Ca<sub>3</sub>HfTi<sub>2</sub>O<sub>9</sub> (P-3m1) was studied in WC, where its calculated E<sub>gap</sub> equals 2.30 eV.

Within PBEsol, Ag<sub>2</sub>TaNbO<sub>6</sub> (R3) (at 6 GPa) is found to have a calculated E<sub>gap</sub> of 1.47 eV.

Rb<sub>2</sub>Te (P6<sub>3</sub>/mmc) (at 6 GPa) was studied in HSE06, where its calculated E<sub>gap</sub> equals 3.13 eV. In experiments on Rb2Te (phase not stated) at ambient pressure, the band gap is 3.3 eV.

Within GFN1-xTB (tight binding), In<sub>2</sub>GaAl<sub>2</sub>P<sub>5</sub> (Cm) (+1.5% biaxial strain in the (100) plane) is found to have a V/N of 23.7 Å³ per atom.

ZrSn<sub>2</sub>GeSi<sub>2</sub>N<sub>8</sub> (Pm) (-4.5% uniaxial strain along [001], other dimensions held) was studied in PBE (remark: doubtful), where its harmonic mean of the directional hole effective masses equals 1.585 m₀.

Within HSEsol, CdSc2PbO6 (P-6m2) is found to have a calculated E<sub>gap</sub> of 0.00 eV.

Ga<sub>7</sub>Sb<sub>2</sub>As<sub>5</sub> (R3m) was studied in LDA, where its V/N equals 24.0 Å³ per atom.

TaNbC<sub>2</sub> (P-6m2) (+2% uniaxial strain along [11-20]) was studied in PBEsol (remark: doubtful), where its strain energy E<sub>s</sub> equals -0.691 meV per atom.